r²SCAN gives Sr2Cu7AgAs4 (Pm) (middle pair) a closest separation of the Ag atom pair of 3.978 Å.

r²SCAN gives AgAu5Zn3Ga6 (P-62m) (close pair) a closest separation of the Ag atom pair of 2.703 Å.

r²SCAN gives triclinic W$_{3}$AgRh$_{8}$ (P1) (far pair) a closest separation of the Ag atom pair of 4.398 Å.

r²SCAN gives tetragonal FeIr$_{3}$Ag$_{2}$Rh$_{10}$ (P4mm) (middle pair) a closest separation of the Ag atom pair of 3.866 Å.

r²SCAN gives orthorhombic Ni$_{7}$AgB$_{4}$ (Amm2) (far pair) a closest separation of the Ag atom pair of 4.344 Å.